With BLYP, we obtain for Li2TaO3 (space group Immm, #71) a density of states within about 0.2 eV of the Fermi energy of 0.192 states/eV per atom.
With PBEsol, we obtain for HfVO4 (space group P-42_1m, #113) a density of states within about 0.4 eV of the Fermi energy of 0.352 states/eV per atom, a near-EF spin polarization of 96.67 % and a largest local spin magnetic moment μ_spin of 0.984 μB.